Q: What does PBEsol on HSE06 geometries give for a Ta-for-Al substitution in alpha-aluminum(III) oxide (charge -1, spin 3/2, about C3 symmetry, nucleus: Al with 6 O at 1.84 to 2.01 Å, 3.51 Å from the atom with the most spin, mean of 3 alike) (remark: the isotropic part lacks core polarization)?
A: The isotropic component of the aluminum-27 hyperfine interaction is 9.43 MHz and the ²⁷Al anisotropic hyperfine constant b (A∥ = a + 2b) is 0.69 MHz.

Task: estimate the HSE06 result for Li on Al's site in wurtzite AlN (P63mc) (charge -1, spin 1/2, about C3v symmetry, nucleus: Al with 4 N at 1.89 to 1.91 Å, 2.83 Å from the atom with the most spin) (remark: the isotropic part lacks core polarization).
Answer: isotropic component of the aluminum-27 hyperfine interaction 5.40 MHz and ²⁷Al anisotropic hyperfine constant b (A∥ = a + 2b) 0.38 MHz